| Formula | Symmetry | System | Theory | Remark | Result |
|---|---|---|---|---|---|
| Ba2CaYTe4 | P2/m | neutral Ca-on-Y antisite, 32-atom cell | r²SCAN | - | mean outward shift of the defect site's first shell of neighbours 0.058 Å; largest shift of a host atom 0.061 Å |
| CuRh2 | P-3m1 | neutral vacancy on the Rh sublattice (V_{Rh}), 27-atom cell, Rh-rich growth conditions | r²SCAN | - | formation energy 1.8 eV |
| ZrSe2Br2 | C2/m | neutral Se vacancy (site 2 of 2), 30-atom cell | DD-RSH-CAM | - | computed widest gap near the Fermi level 2.646 eV; computed gap between filled and empty levels 2.646 eV |
| orthorhombic NbCaO3(001) surface | - | slab thickness = 10.9 Å | r²SCAN | - | mean distance to the nearest neighbour 2.051 Å; distance between the film's outermost nuclei 9.995 Å; shortest distance between two atoms 1.841 Å |
| InK4BrCl4 | Cm | - | r²SCAN+D3(BJ) | - | hole mass (harmonic mean over directions) 0.999 m_e |
| Nb4WCr3N4 | P4mm | neutral Nb vacancy (site 2 of 4), 48-atom cell, from the pure elements | r²SCAN-L | doubtful: it includes the strain energy of another functional's geometry | formation energy 3.2 eV |
| LaBrI2 | Cmcm | two-dimensional crystal, 1-layer | MACE-MPA-0+D3(BJ) (machine-learned potential) | - | cleavage energy 0.2 J/m2 |
| HfZrSi2 | Amm2 | As substituting for Si (next to 4 Hf, 2 Si and 3 Zr), 1 in 12 | SevenNet-l3i5 (machine-learned potential) | - | substitution energy 0.2 eV |
| MnCuSrSe3(010) surface | P2_1/m | slab thickness = 3.9 Å | PBEsol+DMFT | - | largest lasting moment of a d shell in the paramagnet 3.838 μB; largest instantaneous moment of a d shell 3.971 μB |
| Cu2Ti | P6_3/mmc | - | GGA-PBEsol | - | elastic constant C13 106.2 GPa; elastic constant C33 239.9 GPa; elastic constant C44 57.56 GPa; largest spin moment on one atom 0.960 μB; Poisson's ratio (Hill average) 0.325; longitudinal speed of sound in a polycrystal 5.564 km/s |
| Co8PdPtNi4 | Pm | - | v2-sregTM | - | density of states within about 0.4 eV of the Fermi level 1.080 states/eV per atom; spin polarisation near the Fermi level -70.71 %; largest spin moment on one atom 1.870 μB |
| MoW4Nb(010) surface | Amm2 | slab thickness = 4.7 Å | r²SCAN | - | surface energy 3.7 J/m2 |
| GaFe5(110) surface | C2/m | slab thickness = 10.4 Å | r²SCAN | - | density of states within about 0.2 eV of the Fermi level 0.504 states/eV per atom; spin polarisation near the Fermi level -35.48 %; largest spin moment on one atom 3.023 μB |
| potassium hydrosulfide | Pmc2_1 | P on the S site (P_{S}) (site 2 of 2), substitution level 1/8 | optB88-vdW | doubtful: differences from other cells or methods may come from unequal k-meshes, smearings or other settings | largest spin moment on one atom 0.796 μB |
| AlGaB2P4 | Pm | neutral Al-on-Ga antisite (Al_{Ga}), 64-atom cell, μ_i = μ_i(pure element) | SevenNet-0 (machine-learned potential) | - | formation energy -0.1 eV |
| FeCaSbO5 | C2/c | neutral vacancy on the Fe sublattice (V_{Fe}), 32 atoms/cell | PBEsol+U | - | net spin moment of the cell 6 μB; largest spin moment on one atom 4.135 μB |
| Sn4NiIr(101) surface | P4/mmm | slab thickness = 3.6 Å | GGA-PBEsol | - | surface energy 0.9 J/m2 |
| Ga2RhRu | P4/mmm | neutral Rh-on-Ga antisite (Rh_{Ga}), 32-atom cell, μ_i = μ_i(pure element) | GGA-PBEsol | - | formation energy 1.8 eV |
| SnGeBi4Te8 | - | sheet | HSE06 | - | lattice constant a 4.372 Å; lattice constant b 7.590 Å; height between the outermost atoms 11.10 Å |
| Mn3Fe4 | R3 | - | HSE06 | - | density of states within about 0.4 eV of the Fermi level 0.372 states/eV per atom; spin polarisation near the Fermi level -26.43 %; largest spin moment on one atom 4.088 μB |
| HfCo4Al3 | P4/mmm | Zr substituting for Hf, 1 in 4 | GGA-PBEsol | - | density of states within about 0.4 eV of the Fermi level 0.595 states/eV per atom; spin polarisation near the Fermi level 11.02 %; net spin moment of the cell 2.65 μB; largest spin moment on one atom 0.195 μB |
| BiInAuAgSn | P3m1 | - | GGA-PBEsol | doubtful: the cell and its end members may not have kept one structure | energy of mixing from SnAu2InBi and SnAg2InBi in the P3m1 structure 88.33 meV/atom |
| CdSb2 | P-3m1 | - | PET-MAD-S 1.6 (machine-learned potential) | - | bulk modulus 42 GPa |
| BiCuSrSe3(010) surface | P2_1/m | slab thickness = 4.1 Å | HSE06 | - | computed band gap 2.2 eV |
| orthorhombic Ba2SiO4 | Pnma | Sr substituting for Ba (7-fold site), 1 in 8 | optB88-vdW | doubtful: it includes the strain energy of another functional's geometry | substitution energy -0.2 eV |
| In2NiY(001) surface | Cmcm | slab thickness = 10.9 Å | LDA | doubtful: it includes the strain energy of another functional's geometry | surface energy 1.6 J/m2 |
| B2 RuV(110) surface | - | slab thickness = 16.8 Å | BLYP | - | density of states within about 0.2 eV of the Fermi level 1.508 states/eV per atom |
| Ba3AuAg3 | - | (100) film, about 11 Å thick (on the ordered crystal's own axes), with Cd for the outermost Ag | GGA-PBEsol | - | work function 2.5 eV |
| ScTe3 | P2_1/m | - | r²SCAN+rVV10 | doubtful | density of states within about 0.4 eV of the Fermi level 0.241 states/eV per atom |
| Ag2CaSr2 | P4/mbm | neutral Ag-on-Ca antisite (Ag_{Ca}), 30-atom cell, μ_i = μ_i(pure element) | SevenNet-0 (machine-learned potential) | - | formation energy 0.0 eV |
| Au3Pd4Ta2(100) surface | C2/m | slab thickness = 8.4 Å | HSEsol | doubtful: it includes the strain energy of another functional's geometry | surface energy 2.6 J/m2 |
| PdMnTe2 | R3m | two-dimensional crystal, 3-layer-thick film | LDA | - | density of states within about 0.2 eV of the Fermi level 0.474 states/eV per atom; spin polarisation near the Fermi level 31.55 %; largest spin moment on one atom 3.492 μB |